Q: What does r2SCAN give for Ca3Ir(CN)3 (P63/m)?
A: The energy of formation is -0.75 eV/atom.

In the lab, CaLa2S4 (I-43d) shows a Young's modulus of 95 GPa.
Q: What does PBE give for CaLa2S4 (calcium lanthanum sulfide) (I-42d, tetragonal)?
A: The shear modulus is 33.4 GPa and the Young's modulus is 85 GPa.

Task: estimate the HSE06 result for BaIn2As2 (P2/m, monoclinic).
Answer: theoretical band gap 0.70 eV

Q: What does r²SCAN+rVV10 give for BaBe(OH)4 (P-1, triclinic)?
A: The energy of formation is -1.91 eV/atom.